Calculated properties

r2SCAN meta-GGA gives an O atom (bonded to 1 In, 1 Ga and 1 Zn at 1.92 to 2.10 Å) in amorphous InGaZnO₄ quenched at 3 K/ps (defect-free, quenched sample 3) (remark: such values missed their lab check; a learned potential made the glass; the sign means little, as η is near 1) a ¹⁷O quadrupole coupling constant (C_Q) of 3.42 MHz and a η (EFG) of 0.96.